pair of neutral Cl and Pt atoms in vacuum, lowest electronic state found, relative to the separate atoms; scalar-relativistic LDA (remark: not checked against measurements; lacks spin-orbit coupling, which matters here); E_int at R = 1.6 Å: 1.964 eV; E_int at R = 1.8 Å: -3.005 eV; E_int at R = 2 Å: -4.429 eV
pair of neutral Li and Zn atoms in vacuum, lowest electronic state found, relative to the separate atoms; scalar-relativistic ωB97M-V (remark: not checked against measurements); E_int at R = 0.3 Å: 750.5 eV; E_int at R = 0.35 Å: 513.2 eV; E_int at R = 0.4 Å: 366.9 eV; E_int at R = 0.45 Å: 271.5 eV; E_int at R = 0.5 Å: 205.5 eV; E_int at R = 0.6 Å: 121.0 eV
pair of neutral As and I atoms in vacuum, lowest electronic state found, relative to the separate atoms; scalar-relativistic LDA (remark: not checked against measurements); E_int at R = 0.7 Å: 848.3 eV; E_int at R = 0.8 Å: 515.1 eV; E_int at R = 0.9 Å: 316.2 eV; E_int at R = 1 Å: 199.9 eV; E_int at R = 1.1 Å: 130.3 eV; E_int at R = 1.2 Å: 86.57 eV
pair of neutral He and Ag atoms in vacuum, lowest electronic state found, relative to the separate atoms; scalar-relativistic MP2 (remark: not checked against measurements); E_int at R = 1.3 Å: 4.666 eV; E_int at R = 1.4 Å: 3.147 eV; E_int at R = 1.5 Å: 2.189 eV; E_int at R = 1.6 Å: 1.570 eV; E_int at R = 1.8 Å: 0.874 eV; E_int at R = 2 Å: 0.520 eV
an isolated pair of neutral Kr and Rb atoms, lowest electronic state found, relative to the separate atoms; scalar-relativistic CCSD(T) (remark: not checked against measurements); E_int at R = 3.5 Å: 0.080 eV; E_int at R = 3.75 Å: 0.044 eV
pair of neutral Ca and Zr atoms in vacuum, lowest electronic state found, relative to the separate atoms; scalar-relativistic CCSD(T) (remark: not checked against measurements; less sure, as one determinant describes the pair poorly); E_int at R = 2.2 Å: 1.575 eV; E_int at R = 2.4 Å: 1.084 eV
pair of neutral S and Zr atoms in vacuum, lowest electronic state found, relative to the separate atoms; scalar-relativistic PBE0 (remark: not checked against measurements); E_int at R = 0.2 Å: 11600.1 eV; E_int at R = 0.25 Å: 7098.6 eV; E_int at R = 0.3 Å: 4639.6 eV; E_int at R = 0.35 Å: 3215.4 eV; E_int at R = 0.4 Å: 2319.5 eV; E_int at R = 0.45 Å: 1666.6 eV
an isolated pair of neutral Mg and Sb atoms, lowest electronic state found, relative to the separate atoms; scalar-relativistic CCSD(T) (remark: not checked against measurements); E_int at R = 2 Å: 2.433 eV; E_int at R = 2.2 Å: 0.753 eV; E_int at R = 2.6 Å: -0.150 eV